DFT results

## manganese tantalum selenide MnTaSe3 [P21/m, #11]
rVV10 results
minimum first-shell coordination distance d_min of Mn: 2.469 Å
longest Mn–X distance (X = first-shell neighbor): 3.046 Å